DFT results

Formula; Case; Functional; Remark; Ga 2p3/2 binding energy (referenced to the vacuum level of the adsorbate-free surface, calibrated to one measured line) [eV]
clean GaN(101̄0) surface; "surface Ga atom (bonded to 3 N, and to Cl of the adsorbate; 0.2 Å below the adsorbate-free surface's top heavy atom; one of 3 alike) beside reacted Si2Cl6 (split into Cl4Si2 (on Ga and N) and 2 × Cl (on Ga)), θ = 1.01 nm⁻²"; HSE06 ΔSCF on r2SCAN+rVV10 geometries; "its lab check passed, but had no case like this; its calibration, in a metal, may not carry over; other products may be lower"; 1121.99
amorphous InGaZnO4 with 6.9 OH per nm²; "surface Ga atom (bonded to 3 O, and to N of the adsorbate; 1.2 Å below the adsorbate-free surface's top heavy atom) beside the adsorbed product of the step O-Ti(NMe2)3* + H2O → O-Ti(NMe2)2(OH)* + HNMe2 (earlier: Ti(NMe2)4 binds at O-H and loses NMe2 as HNMe2), coverage 0.86 per nm²"; r2SCAN ΔSCF on r2SCAN+rVV10 geometries; "its lab check passed, but had no case like this; one small patch, and a learned potential made the glass; the surface is metastable, as it has a lower form; its calibration, in a metal, may not carry over; the product may have lower forms"; 1121.99
clean β-Ga₂O₃(010) surface; "surface Ga atom (bonded to 3 O, and to O of the adsorbate; 0.2 Å below the adsorbate-free surface's top heavy atom) beside intact adsorbed MeOH, θ = 0.73 nm⁻²"; r2SCAN ΔSCF on r2SCAN+rVV10 geometries; "its lab check passed, but had no case like this; the surface is metastable, as it has a lower form; its calibration, in a metal, may not carry over"; 1122.95